TiVZn6 (space group No. 187), neutral zinc-site vacancy (site 2 of 2), 24-atom cell, from the pure elements
functional: PET-OMat-S (machine-learned potential)
E_form: 1.30 eV

Sr2LuNbO6 (space group P21/c), neutral Sr vacancy, 40-atom cell, from the pure elements
functional: r²SCAN
E_form: 9.47 eV

Ni3CuAl2 (space group No. 123), neutral nickel antisite on the copper site, 24-atom cell, from the pure elements
functional: BLYP
remark: doubtful: it includes the strain energy of another functional's geometry
E_form: 0.03 eV

barium zincate (space group No. 63), neutral barium-site vacancy, 32-atom cell, from the pure elements
functional: r²SCAN
E_form: 7.67 eV

Ba2SrIn (space group P4mm), neutral Ba-on-In antisite, 32-atom cell, from the pure elements
functional: r²SCAN
E_form: 1.42 eV

TaIr2Cu (space group No. 123), neutral tantalum antisite on the copper site, 32-atom cell, from the pure elements
functional: PET-OMat-S (machine-learned potential)
E_form: -0.39 eV

Sc2GaAl2N5 (space group Imm2), neutral Al vacancy (site 2 of 2), 50-atom cell, from the pure elements
functional: HSE06
remark: doubtful: it includes the strain energy of another functional's geometry
E_form: 9.16 eV

HfPd2Cu (space group No. 123), neutral palladium-site vacancy, 32-atom cell, from the pure elements
functional: PBEsol
E_form: 2.53 eV

Ti2AgAl3 (space group No. 38), neutral aluminum-site vacancy (site 3 of 3), 36-atom cell, from the pure elements
functional: PBEsol
E_form: 2.55 eV

InGa6AlN8 (space group No. 216), neutral copper in an interstitial position, 32-atom cell, from the pure elements
functional: PBEsol
E_form: 4.50 eV

CaPt3P (space group No. 6), neutral phosphorus-site vacancy, 30-atom cell, from the pure elements
functional: r2SCAN+SOC
remark: doubtful: it includes the strain energy of another functional's geometry
E_form: 2.45 eV

MoNi3 (space group No. 223), neutral molybdenum antisite on the nickel site, 32-atom cell, Ni-rich
functional: PET-OMat-S (machine-learned potential)
E_form: 1.38 eV

Mg2Cd2S3Se (space group Cmmm), neutral Se vacancy, 32-atom cell, from the pure elements
functional: r2SCAN+D3(BJ)-ATM
E_form: 3.13 eV

MoCrPt14 (space group P4/mmm), neutral Cr-on-Pt antisite (site 3 of 5), 32-atom cell, from the pure elements
functional: MACE-MPA-0 (machine-learned potential)
E_form: -0.54 eV

Au5AgSb (space group No. 123), neutral gold-site vacancy (10-fold site), 28-atom cell, from the pure elements
functional: PET-OMat-S (machine-learned potential)
E_form: 0.27 eV

SnGe3S2Se2 (space group Cm), neutral Ge-on-Sn antisite (3-fold site), 32-atom cell, from the pure elements
functional: r²SCAN
remark: doubtful: it includes the strain energy of another functional's geometry
E_form: 0.51 eV

Si6CGe5 (space group No. 21), neutral silicon-site vacancy (next to 4 Ge), 24-atom cell, from the pure elements
functional: MS-PBEl
remark: doubtful: it includes the strain energy of another functional's geometry
E_form: 2.36 eV

ZrTiFe2 (space group No. 123), neutral zirconium-site vacancy, 32-atom cell, from the pure elements
functional: r²SCAN
E_form: 3.05 eV

Ca2Au3Sn2 (space group C2/m), neutral Ca vacancy (next to 7 Au, 1 Ca and 6 Sn), 42-atom cell, from the pure elements
functional: PET-MAD-S 1.6 (machine-learned potential)
E_form: 2.69 eV

Mg2Y3CrS8 (space group No. 166), neutral hydrogen in an interstitial position, 28-atom cell, from the pure elements
functional: r2SCAN+rVV10
E_form: 1.00 eV

Ta2CSi (space group No. 194), neutral carbon antisite on the silicon site, 32-atom cell, from the pure elements
functional: PBEsol
E_form: 2.37 eV

Ti4TaNb3C8 (space group No. 12), neutral titanium-site vacancy (site 1 of 2), 48-atom cell, from the pure elements
functional: r2SCAN-L
remark: doubtful: it includes the strain energy of another functional's geometry
E_form: 6.15 eV

Zr6MnIn2 (space group P-62m), neutral In vacancy, 27-atom cell, from the pure elements
functional: MS-B86bl
remark: doubtful: it includes the strain energy of another functional's geometry
E_form: 2.81 eV

Ti2Sn2SSe7 (space group P3m1), neutral Se vacancy (site 3 of 7), 36-atom cell, from the pure elements
functional: OFR2
remark: doubtful: it includes the strain energy of another functional's geometry
E_form: 1.32 eV

Nb2WMoSe8 (space group No. 1), neutral selenium-site vacancy (site 5 of 8), 24-atom cell, from the pure elements
functional: optB88-vdW
remark: doubtful: it includes the strain energy of another functional's geometry
E_form: 2.44 eV

TiRh2Pd (space group No. 123), neutral titanium-site vacancy, 32-atom cell, from the pure elements
functional: r2SCAN+SOC
E_form: 4.43 eV

Zr2GaSb3 (space group P-4m2), neutral Sb vacancy (9-fold site), 24-atom cell, from the pure elements
functional: SevenNet-0 (machine-learned potential)
E_form: 2.10 eV

ScIn7N8 (space group C2/m), neutral N vacancy (site 1 of 4), 32-atom cell, from the pure elements
functional: r²SCAN
E_form: 2.52 eV

Ca4Mg3H14 (space group No. 157), neutral calcium-site vacancy (site 2 of 2), 63-atom cell, from the pure elements
functional: PBEsol
E_form: 6.41 eV

MgSn3Zn2O6 (space group Pmm2), neutral Sn interstitial, 24-atom cell, from the pure elements
functional: r2SCAN+rVV10
remark: doubtful: it includes the strain energy of another functional's geometry
E_form: 2.89 eV

Rb4Zn2PbSn (space group No. 38), neutral lead antisite on the zinc site, 32-atom cell, from the pure elements
functional: PBEsol
E_form: 0.36 eV

ZrPd9Sb2 (space group P4/mmm), neutral Pd vacancy (site 1 of 4), 24-atom cell, from the pure elements
functional: LAK
remark: doubtful: it includes the strain energy of another functional's geometry
E_form: 1.48 eV